{"formula": "Gd2WO6", "sg": "P212121", "xc": "HSE", "calculated minimum direct energy gap [eV]": 4.95, "calculated band-gap energy (incl. SOC) [eV]": 4.87}
{"formula": "SrSnN2", "sg": "R-3m", "xc": "r2SCAN+rVV10", "calculated minimum direct energy gap [eV]": 1.54}
{"formula": "NbMg2O2F3", "sg": "Pmn2_1", "xc": "HSE", "calculated minimum direct energy gap [eV]": 2.42}
{"formula": "TaAlO4", "sg": "I4_1md", "xc": "HSE", "calculated minimum direct energy gap [eV]": 4.35, "density [g cm⁻³]": 7.32, "energy above the convex hull of competing phases [meV/atom]": 52, "measured": "TaAlO4 (alumotantite, Pbcn): density 7.47 g/cm³"}
{"formula": "ordered Ga0.5Al0.5Sb", "sg": "R3m", "xc": "HSE06+D3", "calculated minimum direct energy gap [eV]": 1.21, "density [g cm⁻³]": 5.07, "energy above the convex hull of competing phases [meV/atom]": 4}
{"formula": "Sr4Mg8In3Ga3Al2N16", "sg": "Pm", "xc": "HSE", "calculated minimum direct energy gap [eV]": 2.57}
{"formula": "KInTe2", "sg": "I4/mcm", "xc": "HSE", "calculated minimum direct energy gap [eV]": 1.99}
{"formula": "MnCd2RbCsTe4", "sg": "Ima2", "xc": "r2SCAN+rVV10", "calculated minimum direct energy gap [eV]": 2.03}
{"formula": "CdCs2GeTe4", "sg": "C2", "xc": "r2SCAN+rVV10", "calculated minimum direct energy gap [eV]": 1.52}
{"formula": "Be2B3N7", "sg": "P-62m", "xc": "HSE", "calculated minimum direct energy gap [eV]": 2.23}
{"formula": "HgTl2S2", "sg": "P-1", "xc": "HSE", "calculated minimum direct energy gap [eV]": 1.55}
{"formula": "Se2S", "sg": "P21/c", "xc": "HSE", "calculated minimum direct energy gap [eV]": 2.36}
{"formula": "Ga4GeSe4", "sg": "Pa-3", "xc": "HSEsol", "calculated minimum direct energy gap [eV]": 2.09, "calculated band-gap energy (incl. SOC) [eV]": 1.95, "density [g cm⁻³]": 5.36, "energy above the convex hull of competing phases [meV/atom]": 35}
{"formula": "BeSnP2", "sg": "I-42d", "xc": "HSE", "calculated minimum direct energy gap [eV]": 1.76}
{"formula": "InSbSe", "sg": "P2/m", "xc": "HSE", "calculated minimum direct energy gap [eV]": 1.09}
{"formula": "BaBe2S3", "sg": "Cmcm", "xc": "HSE", "calculated minimum direct energy gap [eV]": 3.98}
{"formula": "GaLuCs2O4", "sg": "P1", "xc": "r2SCANh", "calculated minimum direct energy gap [eV]": 3.95, "density [g cm⁻³]": 5.62, "energy above the convex hull of competing phases [meV/atom]": 38}
{"formula": "Al3Y6LiSe14", "sg": "P3", "xc": "r2SCAN+rVV10", "calculated minimum direct energy gap [eV]": 2.48}
{"formula": "wurtzite ZnSe", "xc": "HSE", "calculated minimum direct energy gap [eV]": 2.38, "density [g cm⁻³]": 5.17, "energy above the convex hull of competing phases [meV/atom]": -536, "measured": "band gap 2.8 eV (wurtzite), density 5.26 g/cm³ (wurtzite, 300 K)"}
{"formula": "ZrMgCu2O4", "sg": "C2/m", "xc": "HSE", "calculated minimum direct energy gap [eV]": 3.28}
{"formula": "AgPbF3", "sg": "Pnma", "xc": "HSE", "calculated minimum direct energy gap [eV]": 3.73}
{"formula": "ZnCdSiSe4", "sg": "I-4", "xc": "r²SCAN", "calculated minimum direct energy gap [eV]": 2.20}
{"formula": "InLuN2", "sg": "P3m1", "xc": "HSE", "calculated minimum direct energy gap [eV]": 1.75}
{"formula": "BeGeP2", "sg": "I-42d", "xc": "r²SCAN", "calculated minimum direct energy gap [eV]": 1.54}
{"formula": "cubic In2Ge2O7", "xc": "HSE", "calculated minimum direct energy gap [eV]": 3.17, "calculated band-gap energy (incl. SOC) [eV]": 3.15, "density [g cm⁻³]": 7.05, "energy above the convex hull of competing phases [meV/atom]": 30, "measured": "In2Ge2O7 (C2/m): band gap 4.43 eV"}
{"formula": "K3NiH4Br", "sg": "P4/nmm", "xc": "HSE", "calculated minimum direct energy gap [eV]": 3.26}
{"formula": "ordered BaHf0.375Zr0.625O3", "sg": "R-3m", "xc": "HSE", "calculated minimum direct energy gap [eV]": 4.85, "calculated band-gap energy (incl. SOC) [eV]": 4.80}
{"formula": "TiMgO2F2", "sg": "Cmmm", "xc": "HSE", "calculated minimum direct energy gap [eV]": 4.46}
{"formula": "AlInCdTe4", "sg": "I-4", "xc": "HSE", "calculated minimum direct energy gap [eV]": 2.14, "calculated band-gap energy (incl. SOC) [eV]": 1.84}
{"formula": "LuYB2O6", "sg": "P-1", "xc": "r2SCAN0", "calculated minimum direct energy gap [eV]": 7.99, "density [g cm⁻³]": 5.45, "energy above the convex hull of competing phases [meV/atom]": 33}
{"formula": "AlRbO2", "sg": "Pbca", "xc": "HSE", "calculated minimum direct energy gap [eV]": 5.73}
{"formula": "ordered SiTe0.5Se1.5", "sg": "C2", "xc": "HSE", "calculated minimum direct energy gap [eV]": 2.74, "calculated band-gap energy (incl. SOC) [eV]": 2.49}